## TaS2 (space group R-3m), sheet, 2 layers
rev-vdW-DF2 results
density of states within about 0.2 eV of the Fermi level: 0.486 states/eV per atom

## monoclinic YSc$_2$N$_3$ (yttrium scandium nitride) (space group C2/m), (010)-oriented surface, film thickness 9.9 Å
PBE results
ionization potential: 2.90 eV

## trigonal TiCuAl intermetallic (space group P3m1)
PET-OMat-S (machine-learned potential) results
volume: 14.9 Å³/atom

## trigonal SrMg$_2$N$_2$ (strontium magnesium nitride) (space group P$\bar{3}$m1), neutral nitrogen monovacancy (VN), 30-atom host supercell
PBE results
mean outward shift of the defect site's first shell of neighbours: 0.101 Å
largest shift of a host atom: 0.107 Å

## tetragonal ordered CdTe$_{0.5}$Se$_{0.5}$ (space group P$\bar{4}$m2)
WC results
remark: doubtful: it includes the strain energy of another functional's geometry
energy of mixing from CdTe and CdSe in the F-43m structure: 13.85 meV/atom

## rhombohedral ordered In$_{0.5}$Ga$_{1.5}$O$_3$ (space group R3)
revPBE results
calculated widest gap near the Fermi level: 2.241 eV
calculated gap between filled and empty levels: 2.241 eV
measured: In0.5Ga1.5O3 (alloy): band gap 4.55 eV (PLD film)

## cubic CaB$_6$ (calcium boride) (space group Pm$\bar{3}$m), (110)-oriented surface, film thickness 14.6 Å
PBEsol results
work function: 5.14 eV
measured: CaB6 (Pm-3m): work function 2.86 eV (Richardson constant 2.6 A/cm2K2)

## monoclinic Y$_2$Th$_6$P$_{15}$Cl (space group Cm)
PBEsol results
remark: doubtful: the average over energy may be far from the value at the Fermi level itself, and can even change the other way
density of states within about 0.4 eV of the Fermi level: 0.183 states/eV per atom

## BeSnAs2 (space group R3m), (11-20) surface, 4.0 Å film
HSE06 results
calculated band gap: 1.44 eV

## tetragonal Zr$_2$As$_3$Se (space group P4mm), neutral arsenic on the selenium site (AsSe), 24-atom simulation cell, with respect to the elemental phases
optB88-vdW results
remark: doubtful: it includes the strain energy of another functional's geometry
formation energy: 0.72 eV

## trigonal ordered AlP$_{0.5}$As$_{0.5}$ (space group P3m1), neutral arsenic monovacancy (VAs) (site 2 of 3), 48-atom host supercell
PBE results
remark: doubtful: the moment doesn't fit the electron count, so bands are partly filled on this k-mesh
net spin moment of the cell: 0.778 μB
largest spin moment on one atom: 0.187 μB

## orthorhombic GeS (space group Pnma), sheet, 2 layers
rev-vdW-DF2 results
cleavage energy: 0.52 J/m2

## tetragonal Pt$_2$CuAl intermetallic (space group P4/mmm), lead atom occupying an aluminum lattice site (PbAl), 1/8 substitution
PBE results
density of states within about 0.4 eV of the Fermi level: 0.208 states/eV per atom

## B3 AlSb, (110)-oriented surface, film thickness 13.1 Å
RPBE+D3 results
ionization potential: 4.58 eV
measured: ionisation energy 5.22 eV (single crystal, (110) face, 2e+17 carriers per cm³, 300 K, p-type, photoemission threshold)

## rutile HfO2 (space group P42/mnm), (001) surface, 8.0 Å film
r2SCAN results
surface energy: 2.31 J/m2

## rhombohedral Al$_2$O$_3$ (aluminum oxide) (space group R3m), (11$\bar{2}$0)-oriented surface, film thickness 4.5 Å
AM05 results
remark: doubtful: it includes the strain energy of another functional's geometry
surface energy: 1.83 J/m2
measured: Al2O3 (phase not stated): mean surface energy 0.905 J/m² (polycrystal)